Calculated properties

With r2SCAN+D3(BJ), we obtain for a neutral N-site vacancy (V_N) (3-fold site) in InAl2N3 (space group Cmc21, orthorhombic) (48-atom host supercell) (remark: doubtful: the moment doesn't fit the electron count, so bands are partly filled on this k-mesh) a cell spin magnetic moment of 0.555 μB and a maximum site-projected spin moment of 0.031 μB.
Calculations on Hf5Al2C3 (space group R-3m) with PW91 yield an electronic DOS in a window of about ±0.4 eV centered on the Fermi energy of 0.290 states/eV per atom.
Calculations on a neutral Y-site vacancy (V_Y) in ScY (space group P-6m2, hexagonal) (in-plane strain: -2.4% biaxial, plane: (0001), cell size: 36 atoms, μ_Y at the Y-rich limit) with rVV10 (remark: doubtful: it includes the strain energy of another functional's geometry) yield a defect formation energy of 1.5 eV.
With DFT (PBEsol), we obtain for Hg2Cu2AuNaI8 (space group F222, orthorhombic) (remark: doubtful: it includes the strain energy of another functional's geometry) a formation energy per atom of -0.5 eV per atom.
With PW91, we obtain for SiO2 (space group I41/amd, tetragonal) (remark: doubtful) a harmonic average of the effective mass of holes over crystal directions of 2.422 m₀.
Calculations on FeAuTe2(10-10) surface (space group P-3m1, trigonal) (10.7 Å thick layer) with PET-OMat-S (machine-learned potential) yield an E_surf of 0.3 J/m^2.
Calculations on MoWO6 (space group P4mm) with DFT (r2SCAN) yield a formation energy per atom of -2.2 eV per atom.
With GLLB-SC, we obtain for TiHgN2 (space group P3m1, trigonal) (remark: doubtful) a harmonic average of the effective mass of holes over crystal directions of 2.130 m₀.